Calculated properties

At the MACE-MPA-0 (machine-learned potential) level, trigonal KNaCu2Te2 [P-3m1] shows a VRH shear modulus G of 15.79 GPa, an aggregate Young's modulus Y (VRH) of 40.04 GPa, a C11 of 86.41 GPa, a C12 of 35.74 GPa, a C13 of 9.88 GPa and a C33 of 27.55 GPa. According to PET-OMAD-S (machine-learned potential), tetragonal Pt2AuCu5 [I4/mmm] has a VRH shear modulus G of 56.23 GPa, an aggregate Young's modulus Y (VRH) of 152.3 GPa, a C11 of 264.0 GPa, a C12 of 109.9 GPa, a C13 of 156.2 GPa and a C33 of 197.6 GPa. At the PBEsol level, trigonal LaZrSbO6 [P312] shows a VRH shear modulus G of 53.14 GPa, an aggregate Young's modulus Y (VRH) of 140.8 GPa, a C11 of 246.3 GPa, a C12 of 126.7 GPa and a C13 of 94.01 GPa. At the EAM (force field) level, tetragonal Ta3Ni [P4/mmm] shows a VRH shear modulus G of 50.85 GPa, an aggregate Young's modulus Y (VRH) of 137.6 GPa, a C11 of 183.2 GPa, a C12 of 144.9 GPa, a C13 of 135.5 GPa and a C33 of 208.0 GPa.